First-principles data

| Crystal | Symmetry | Functional | net spin moment [μB per atom] |
|---|---|---|---|
| Rb4HgCl6 | Im-3m, No. 229 | r²SCAN+rVV10 | 0.00 |